Simulation summary

compound & space group & system & theory & wavenumber of the lowest-lying optical phonon at the Brillouin zone centre (negative if imaginary) [cm-1] \\
\hline
SnMoS$_{4}$ & P$\bar{6}$m2 & +1.5% biaxial strain in the (0001) plane, other dimensions held & PBE+D3(BJ) & 17.09 \\